| Formula | Symmetry | Method | Result |
|---|---|---|---|
| C4H20B6N2O14 | P-1 | r2SCAN+rVV10 | 2p-projected electron count per O site in the occupied bands 4.9; occupied O 2p band centre relative to the VBM -3.17 eV; 2p-projected electron count per N site in the occupied bands 3.7; occupied N 2p band centre relative to the VBM -6.10 eV |
| GaCo2Y | Pmma | r²SCAN | 4p-projected electron count per Ga site in the occupied bands 2.5; occupied Ga 4p band center relative to the Fermi level -2.77 eV |
| TiLi4Se4 | I-42m | r²SCAN | 3d-projected electron count per Ti site in the occupied bands 2.8; occupied Ti 3d band centre relative to the VBM -1.62 eV; 4p-projected electron count per Se site in the occupied bands 5.0; occupied Se 4p band centre relative to the VBM -1.40 eV |
| BiNiCeH2 | P63/mmc | r²SCAN | 5d-projected electron count per Ce site in the occupied bands 2.1; occupied Ce 5d band center relative to the Fermi level -3.44 eV; 4f-projected electron count per Ce site in the occupied bands 1.3; occupied Ce 4f band center relative to the Fermi level -0.55 eV; 3d-projected electron count per Ni site in the occupied bands 8.9; occupied Ni 3d band center relative to the Fermi level -2.47 eV |
| ZnPt2Pd5 | Pbam | r²SCAN | 4d-projected electron count per Pd site in the occupied bands 9.3; occupied Pd 4d band center relative to the Fermi level -2.69 eV; 5d-projected electron count per Pt site in the occupied bands 9.0; occupied Pt 5d band center relative to the Fermi level -2.93 eV; 3d-projected electron count per Zn site in the occupied bands 10; occupied Zn 3d band center relative to the Fermi level -7.00 eV |
| Fe4CoZnO8 | R3m | r2SCAN+U | 2p-projected electron count per O site in the occupied bands 5.2; occupied O 2p band centre relative to the VBM -3.83 eV |
| PaSc3Tl3S8 | R-3m | r2SCAN+rVV10 | 6s-projected electron count per Tl site in the occupied bands 1.9; occupied Tl 6s band centre relative to the VBM -5.71 eV; 6p-projected electron count per Tl site in the occupied bands 0.9; 3d-projected electron count per Sc site in the occupied bands 1.6; 6d-projected electron count per Pa site in the occupied bands 2.5; 5f-projected electron count per Pa site in the occupied bands 1.8 |
| Bi2ZnLa6 | P-62m | r2SCAN+rVV10 | 5d-projected electron count per La site in the occupied bands 2.3; occupied La 5d band center relative to the Fermi level -1.40 eV; 4f-projected electron count per La site in the occupied bands 0.1; occupied La 4f band center relative to the Fermi level -1.11 eV; 3d-projected electron count per Zn site in the occupied bands 9.9; occupied Zn 3d band center relative to the Fermi level -6.89 eV |